crystal & symmetry & system & functional & formation energy [eV] \\
\hline
Li2YScSe4 & P2/m & neutral Li vacancy (site 1 of 2), 32-atom cell, from the pure elements & DFT (r2SCAN) & 3.13 \\